Computed values

ScMn2Ni9 (P4/mmm) | DFT (r2SCAN) | Im ε_inter at ħω = 0.5 eV 55 | Im ε_inter at ħω = 0.75 eV 44 | Im ε_inter at ħω = 1 eV 41 | Im ε_inter at ħω = 1.25 eV 33 | Im ε_inter at ħω = 1.5 eV 21 | Im ε_inter at ħω = 2 eV 32
TaMnRu2 (Fm-3m) | DFT (r2SCAN) | Im ε_inter at ħω = 3 eV 27 | Im ε_inter at ħω = 5 eV 14
La2Rh3PdGe4 (P-4m2) | DFT (r2SCAN) | Im ε_inter at ħω = 0.5 eV 71 | Im ε_inter at ħω = 0.75 eV 56 | Im ε_inter at ħω = 1 eV 38 | Im ε_inter at ħω = 1.25 eV 26 | Im ε_inter at ħω = 1.5 eV 14 | Im ε_inter at ħω = 2 eV 9.9
Zr5Ru4Zn (P4/mmm) | DFT (r2SCAN) | Im ε_inter at ħω = 3 eV 18 | Im ε_inter at ħω = 5 eV 13
Mg13Ga3 (Amm2) | DFT (r2SCAN) | Im ε_inter at ħω = 0.5 eV 220 | Im ε_inter at ħω = 0.75 eV 118 | Im ε_inter at ħω = 1 eV 84 | Im ε_inter at ħω = 1.25 eV 55 | Im ε_inter at ħω = 1.5 eV 36 | Im ε_inter at ħω = 2 eV 16
PrCo2B2 (I4/mmm) | DFT (r2SCAN) | Im ε_inter at ħω = 3 eV 8.6 | Im ε_inter at ħω = 5 eV 7.0
Ta2AlC MAX phase (P63/mmc) | DFT (r2SCAN) | Im ε_inter at ħω = 0.5 eV 19 | Im ε_inter at ħω = 0.75 eV 21 | Im ε_inter at ħω = 1 eV 20 | Im ε_inter at ħω = 1.25 eV 19 | Im ε_inter at ħω = 1.5 eV 19 | Im ε_inter at ħω = 2 eV 16
Ti4Ir5In (P4/mmm) | DFT (r2SCAN) | Im ε_inter at ħω = 3 eV 24 | Im ε_inter at ħω = 5 eV 15
Hf3O (R-3c) | DFT (r2SCAN) | Im ε_inter at ħω = 3 eV 16 | Im ε_inter at ħω = 5 eV 6.7
ScNi5 (Cmmm) | DFT (r2SCAN) | Im ε_inter at ħω = 3 eV 17 | Im ε_inter at ħω = 5 eV 9.4
LaSc2Cu9 (P63/mmc) | DFT (r2SCAN) | Im ε_inter at ħω = 0.5 eV 111 | Im ε_inter at ħω = 0.75 eV 69 | Im ε_inter at ħω = 1 eV 42 | Im ε_inter at ħω = 1.25 eV 26 | Im ε_inter at ħω = 1.5 eV 20 | Im ε_inter at ħω = 2 eV 11
Rh6CuZn5 (Immm) | DFT (r2SCAN) | Im ε_inter at ħω = 3 eV 12 | Im ε_inter at ħω = 5 eV 5.0
Y2NiPdGa4 (Amm2) | DFT (r2SCAN) | Im ε_inter at ħω = 3 eV 12 | Im ε_inter at ħω = 5 eV 10
RbNaN4 (I41/amd) | DFT (r2SCAN) | Im ε_inter at ħω = 3 eV 0.00 | Im ε_inter at ħω = 5 eV 0.39
Fe3NiB2 (Fmm2) | DFT (r2SCAN) | Im ε_inter at ħω = 0.5 eV 49 | Im ε_inter at ħω = 0.75 eV 55 | Im ε_inter at ħω = 1 eV 42 | Im ε_inter at ħω = 1.25 eV 32 | Im ε_inter at ħω = 1.5 eV 28 | Im ε_inter at ħω = 2 eV 21
Rh6In5Al (Cmmm) | DFT (r2SCAN) | Im ε_inter at ħω = 3 eV 12 | Im ε_inter at ħω = 5 eV 7.9
ScNi2Zn (I4/mmm) | DFT (r2SCAN) | Im ε_inter at ħω = 0.5 eV 18 | Im ε_inter at ħω = 0.75 eV 19 | Im ε_inter at ħω = 1 eV 29 | Im ε_inter at ħω = 1.25 eV 17 | Im ε_inter at ħω = 1.5 eV 12 | Im ε_inter at ħω = 2 eV 12
Y2MgN (P63/mmc) | DFT (r2SCAN) | Im ε_inter at ħω = 3 eV 5.4 | Im ε_inter at ħω = 5 eV 5.8
Sc5RuAg4 (P4/mmm) | DFT (r2SCAN) | Im ε_inter at ħω = 3 eV 9.1 | Im ε_inter at ħω = 5 eV 6.2
Hf4NbRu5 (P4/mmm) | DFT (r2SCAN) | Im ε_inter at ħω = 0.5 eV 44 | Im ε_inter at ħω = 0.75 eV 49 | Im ε_inter at ħω = 1 eV 32 | Im ε_inter at ħω = 1.25 eV 24 | Im ε_inter at ħω = 1.5 eV 21 | Im ε_inter at ħω = 2 eV 24
CaPt3As (P4/nmm) | DFT (r2SCAN) | Im ε_inter at ħω = 3 eV 11 | Im ε_inter at ħω = 5 eV 6.2
Ag2GeSbTe4 (P2/m) | r2SCAN+rVV10 | Im ε_inter at ħω = 3 eV 21 | Im ε_inter at ħω = 5 eV 2.2
IrZnSn4 (C2/m) | DFT (r2SCAN) | Im ε_inter at ħω = 3 eV 24 | Im ε_inter at ħω = 5 eV 8.5
FeNi2CuN (P4/mmm) | DFT (r2SCAN) | Im ε_inter at ħω = 0.5 eV 59 | Im ε_inter at ħω = 0.75 eV 40 | Im ε_inter at ħω = 1 eV 28 | Im ε_inter at ħω = 1.25 eV 32 | Im ε_inter at ħω = 1.5 eV 26 | Im ε_inter at ħω = 2 eV 14
Y3RhIr2Sn3 (P-62m) | DFT (r2SCAN) | Im ε_inter at ħω = 0.5 eV 50 | Im ε_inter at ħω = 0.75 eV 21 | Im ε_inter at ħω = 1 eV 16 | Im ε_inter at ħω = 1.25 eV 15 | Im ε_inter at ħω = 1.5 eV 18 | Im ε_inter at ħω = 2 eV 14
Hf2Ir5Ga (Pbam) | DFT (r2SCAN) | Im ε_inter at ħω = 3 eV 26 | Im ε_inter at ħω = 5 eV 14
Ca3IrN3 (Cmcm) | DFT (r2SCAN) | Im ε_inter at ħω = 0.5 eV 4.0 | Im ε_inter at ħω = 0.75 eV 5.9 | Im ε_inter at ħω = 1 eV 4.2 | Im ε_inter at ħω = 1.25 eV 4.8 | Im ε_inter at ħω = 1.5 eV 7.1 | Im ε_inter at ħω = 2 eV 3.1
SrIrPdIn2 (P4/nmm) | DFT (r2SCAN) | Im ε_inter at ħω = 3 eV 7.1 | Im ε_inter at ħω = 5 eV 3.7
Fe3InGe2 (P6/mmm) | DFT (r2SCAN) | Im ε_inter at ħω = 0.5 eV 49 | Im ε_inter at ħω = 0.75 eV 37 | Im ε_inter at ħω = 1 eV 27 | Im ε_inter at ħω = 1.25 eV 29 | Im ε_inter at ħω = 1.5 eV 27 | Im ε_inter at ħω = 2 eV 25
Mg2Zr3TaN6 (C2/m) | DFT (r2SCAN) | Im ε_inter at ħω = 0.5 eV 18 | Im ε_inter at ħω = 0.75 eV 4.4 | Im ε_inter at ħω = 1 eV 3.8 | Im ε_inter at ħω = 1.25 eV 8.4 | Im ε_inter at ħω = 1.5 eV 13 | Im ε_inter at ħω = 2 eV 4.3
Ta5Fe4Ru (P4/mmm) | DFT (r2SCAN) | Im ε_inter at ħω = 3 eV 20 | Im ε_inter at ħω = 5 eV 14
Hf3V8W (P3m1) | DFT (r2SCAN) | Im ε_inter at ħω = 3 eV 20 | Im ε_inter at ħω = 5 eV 9.4